DFT results

At the rev-vdW-DF2 level, an ordered monolayer of the aminosilane C10H17NSi (O-H* + R-SiMe2(NMe2) → O-SiMe2R* + HNMe2, R = phenyl) on 4H-SiC(0001):OH, with a 1:1 ratio of OH to top-layer Si atoms (molecular coverage 2.44 nm⁻², 1 per periodic cell) (remark: this kind of calculation missed its lab check; on the hexagonally stacked one of this polytype's two terraces) shows a height of the monolayer's topmost atom above that of the uncoated surface, excluding hydrogen atoms of 5.1 angstrom.

At the rev-vdW-DF2 level, an ordered monolayer of the alkyne C10H18 (R-C≡CH → RCC* + ½ H2, R = octyl) on pristine Ni(111) (molecular coverage 5.5 nm⁻², 2 per periodic cell) (remark: this kind of calculation missed its lab check) shows a height of the monolayer's topmost atom above that of the uncoated surface, excluding hydrogen atoms of 11.2 angstrom.

According to rev-vdW-DF2, an ordered monolayer of the phosphonic acid C18H39O3P (R-PO(OH)2 → RPO3* + H2, R = octadecyl) on pristine Pt(111) (molecular coverage 5 nm⁻², 1 per periodic cell) (remark: this kind of calculation missed its lab check) has a height of the monolayer's topmost atom above that of the uncoated surface, excluding hydrogen atoms of 22.4 angstrom.

At the rev-vdW-DF2 level, an ordered monolayer of the carboxylic acid C13H10O2 (R-COOH → RCOO* + H*, R = biphenyl-4-yl, H* on a surface anion) on bare rutile TiO2(110) (molecular coverage 5.23 nm⁻², 2 per periodic cell) (remark: this kind of calculation missed its lab check; sensitive to the slab's thickness; not every molecule is bonded to the surface; protons moved, so the layer isn't quite the equation's product) shows a height of the monolayer's topmost atom above that of the uncoated surface, excluding hydrogen atoms of 10.8 angstrom.

According to rev-vdW-DF2, an ordered monolayer of the thiol C6HF5S (R-SH → RS* + ½ H2, R = pentafluorophenyl) on pristine Ir(111) (molecular coverage 3.14 nm⁻², 2 per periodic cell) (remark: this kind of calculation missed its lab check; a ring has leant over, and binds through its carbons) has a height of the monolayer's topmost atom above that of the uncoated surface, excluding hydrogen atoms of 6.0 angstrom.

At the rev-vdW-DF2 level, an ordered monolayer of the amine C12H27N (R-NH2 → RNH2*, R = dodecyl) on bare NiAl(110) surface (molecular coverage 4.33 nm⁻², 1 per periodic cell) (remark: this kind of calculation missed its lab check) shows a height of the monolayer's topmost atom above that of the uncoated surface, excluding hydrogen atoms of 14.0 angstrom.

According to rev-vdW-DF2, an ordered monolayer of the thiol C6HF5S (R-SH → RS* + ½ H2, R = pentafluorophenyl) on pristine Mo(110) (molecular coverage 4.09 nm⁻², 2 per periodic cell) (remark: this kind of calculation missed its lab check) has a height of the monolayer's topmost atom above that of the uncoated surface, excluding hydrogen atoms of 7.7 angstrom.

According to rev-vdW-DF2, an ordered monolayer of the thiol C6HF5S (R-SH → RS* + H*, R = pentafluorophenyl, H* on a surface anion) on bare AlN(10-10) (2.59 molecules per nm², 2 per cell) (remark: this kind of calculation missed its lab check) has a height of the monolayer's topmost atom above that of the uncoated surface, excluding hydrogen atoms of 5.4 angstrom.